crystal & case & method & minimum Mn-Si internuclear distance [Å] & minimum Mn-Ni internuclear distance [Å] & net atomic charge of the Mn solute from Bader analysis [e] & additional expansion perpendicular to the boundary plane vs. the clean boundary [Å] \\
\hline
Mn on the Ni site at the (110) twin boundary in MnP-type NiSi & 1.47 solute atoms per nm² & DFT-r2SCAN & 2.30 & 2.60 & 0.22 & 0.01 \\